Computed values

Crystal & Space group & Case & Method & Remark & Result \\
\hline
Cu2ZrBi2 & P-3m1 & - & DFT-PBE & - & electronic DOS in a window of about ±0.2 eV centered on the Fermi energy 0.417 states/eV per atom \\
Zn3B2Ge3C2 & P-6m2 & - & DFT-PBE & doubtful & electronic DOS in a window of about ±0.2 eV centered on the Fermi energy 0.196 states/eV per atom \\
TaCo2Sn & Fm-3m & - & DFT-PBEsol & - & electronic DOS in a window of about ±0.2 eV centered on the Fermi energy 1.115 states/eV per atom; average Fermi velocity 1.675 10⁵ m/s; spin polarization near the Fermi level -64.52 %; largest atomic spin magnetic moment 0.702 μ_B \\
PdB & Pnma & - & DFT-PBEsol & - & electronic DOS in a window of about ±0.2 eV centered on the Fermi energy 0.388 states/eV per atom \\
Nb1 O6 Sr2 Ti1 & P4/mmm, #123 & (110) biaxial strain, ε = -1.6% & DFT-PBEsol & - & electronic DOS in a window of about ±0.2 eV centered on the Fermi energy 0.202 states/eV per atom; strain energy 8.758 meV per atom; ⟨σ∥⟩ (tension positive) -7.013 GPa \\
RuCu2 & Fm-3m & - & DFT-PBE & doubtful & electronic DOS in a window of about ±0.2 eV centered on the Fermi energy 0.618 states/eV per atom; spin polarization near the Fermi level -44.24 % \\
Pb1 Zn5 & R32, #155 & - & revPBE & - & electronic DOS in a window of about ±0.2 eV centered on the Fermi energy 0.251 states/eV per atom \\
AlB2-type zirconium boride & P6/mmm, #191 & - & DFT-r2SCAN & - & electronic DOS in a window of about ±0.2 eV centered on the Fermi energy 0.100 states/eV per atom \\
Re1 Se4 W1 & P6̄m2, #187 & under an applied pressure of 2 GPa & DFT (LDA) & - & electronic DOS in a window of about ±0.2 eV centered on the Fermi energy 0.510 states/eV per atom; largest atomic spin magnetic moment 0.001 μ_B \\
BaSrCd4Si4 & Cm & - & DFT-PBEsol & doubtful & electronic DOS in a window of about ±0.2 eV centered on the Fermi energy 0.327 states/eV per atom \\
Pb2CGe & P-4m2 & - & revPBE & - & electronic DOS in a window of about ±0.2 eV centered on the Fermi energy 0.375 states/eV per atom; average Fermi velocity 4.052 10⁵ m/s \\
C15 HfW₂ & Fd3̄m, #227 & - & DFT-PBEsol & - & electronic DOS in a window of about ±0.2 eV centered on the Fermi energy 0.415 states/eV per atom \\
Ni3Cd3Te4 & Pm & - & DFT-PBEsol & - & electronic DOS in a window of about ±0.2 eV centered on the Fermi energy 0.479 states/eV per atom \\
Lu1 Ni2 Si2 & I4/mmm, #139 & - & DFT-PBE & - & electronic DOS in a window of about ±0.2 eV centered on the Fermi energy 0.591 states/eV per atom \\
GeSi3C3Sn & P3m1 & - & DFT-PBEsol & - & electronic DOS in a window of about ±0.2 eV centered on the Fermi energy 0.230 states/eV per atom \\
AuCu3-type Pd₃Mg & - & - & DFT (LDA) & - & electronic DOS in a window of about ±0.2 eV centered on the Fermi energy 0.877 states/eV per atom; average Fermi velocity 3.415 10⁵ m/s \\
Pt4 Sr1 Zr1 & F4̄3m, #216 & - & DFT-PBEsol & - & electronic DOS in a window of about ±0.2 eV centered on the Fermi energy 0.484 states/eV per atom \\
Ag & Fm-3m & - & LDA (VWN) & - & electronic DOS in a window of about ±0.2 eV centered on the Fermi energy 0.263 states/eV per atom; average Fermi velocity 14.17 10⁵ m/s \\
rock-salt yttrium monoarsenide & - & - & optB86b-vdW & - & electronic DOS in a window of about ±0.2 eV centered on the Fermi energy 0.113 states/eV per atom; Hill shear modulus 54.02 GPa; Young's modulus (Voigt–Reuss–Hill average) 132.5 GPa; elastic stiffness c11 196.5 GPa; elastic stiffness c12 22.94 GPa; elastic stiffness c44 38.95 GPa \\
N5 Ti2 V1 Zr2 & R3̄m, #166 & (0001) biaxial strain, ε = -0.8% & r²SCAN+rVV10 & - & electronic DOS in a window of about ±0.2 eV centered on the Fermi energy 0.438 states/eV per atom \\
rock-salt zinc telluride & - & - & SCAN & - & electronic DOS in a window of about ±0.2 eV centered on the Fermi energy 0.462 states/eV per atom; average Fermi velocity 6.529 10⁵ m/s \\
C1 Ge1 Si6 & R3, #146 & (0001) biaxial strain, ε = -1% & DFT-r2SCAN & - & electronic DOS in a window of about ±0.2 eV centered on the Fermi energy 0.118 states/eV per atom; strain energy 2.310 meV per atom; ⟨σ∥⟩ (tension positive) -2.186 GPa \\
Ir2 Ni1 Si4 Ti1 & Pm, #6 & - & DFT-PBE & - & electronic DOS in a window of about ±0.2 eV centered on the Fermi energy 0.561 states/eV per atom \\
Co1 Ni1 O6 Sb2 & P4mm, #99 & - & DFT-PBE & - & electronic DOS in a window of about ±0.2 eV centered on the Fermi energy 0.463 states/eV per atom; spin polarization near the Fermi level -13.47 %; largest atomic spin magnetic moment 0.837 μ_B \\
1T-tantalum(IV) selenide & - & - & LDA+SOC & - & electronic DOS in a window of about ±0.2 eV centered on the Fermi energy 0.511 states/eV per atom; average Fermi velocity 5.473 10⁵ m/s \\
CoAuGe2 & Pmn21 & - & DFT-PBEsol & - & electronic DOS in a window of about ±0.2 eV centered on the Fermi energy 0.432 states/eV per atom \\
C2 V1 W1 & Pmm2, #25 & [001], [100] shear strain component = +3.6% & DFT-PBEsol & - & electronic DOS in a window of about ±0.2 eV centered on the Fermi energy 0.737 states/eV per atom; average Fermi velocity 2.970 10⁵ m/s; strain energy 7.469 meV per atom; shear stress 6.860 GPa \\
Ru7Rh3 & P3m1 & +2% biaxial strain in the (10-10) plane & DFT-PBE & - & electronic DOS in a window of about ±0.2 eV centered on the Fermi energy 1.020 states/eV per atom \\
Br4 Co1 Cr1 & Cmmm, #65 & under an applied pressure of 6 GPa & DFT-PBE & - & electronic DOS in a window of about ±0.2 eV centered on the Fermi energy 0.535 states/eV per atom; spin polarization near the Fermi level 98.93 %; largest atomic spin magnetic moment 2.807 μ_B \\
Al1 Ca1 Cu1 Sb2 & P3m1, #156 & (0001) biaxial strain, ε = +1.5% & DFT-r2SCAN & - & electronic DOS in a window of about ±0.2 eV centered on the Fermi energy 0.060 states/eV per atom \\
Co1 F6 K2 Pt1 & P4/mmm, #123 & - & DFT (LDA) & doubtful: a missing or small moment may come from starting with too little spin, or none & electronic DOS in a window of about ±0.2 eV centered on the Fermi energy 0.727 states/eV per atom; spin polarization near the Fermi level -74.05 % \\
SiC & I-4m2 & -2% biaxial strain in the (001) plane & PBE+D3(BJ)-ATM & - & electronic DOS in a window of about ±0.2 eV centered on the Fermi energy 0.172 states/eV per atom; ⟨σ∥⟩ (tension positive) -5.814 GPa \\